First-principles data

Sr3Ir3Ga8 (Immm); r2SCAN; interband ε2 (0.5 eV) 62; interband ε2 (0.75 eV) 41; interband ε2 (1 eV) 30; interband ε2 (1.25 eV) 24; interband ε2 (1.5 eV) 21; interband ε2 (2 eV) 16
Ca2RhPtZn (Imm2); r2SCAN; interband ε2 (3 eV) 10; interband ε2 (5 eV) 4.7
Pd3PtGe2 (Ibam); r2SCAN; interband ε2 (3 eV) 15; interband ε2 (5 eV) 6.8
YMg2AgAu4 (R-3m); r2SCAN; interband ε2 (3 eV) 9.1; interband ε2 (5 eV) 4.0
La2Nb2N5 (C2/m); r2SCAN; interband ε2 (3 eV) 5.8; interband ε2 (5 eV) 9.2
LaTiTaGe2 (I-4m2); r2SCAN; interband ε2 (3 eV) 15; interband ε2 (5 eV) 8.6
Cu6TiTaS8 (P-4m2); r2SCAN; interband ε2 (3 eV) 6.0; interband ε2 (5 eV) 4.4
NbV2W (Fm-3m); r2SCAN; interband ε2 (3 eV) 22; interband ε2 (5 eV) 20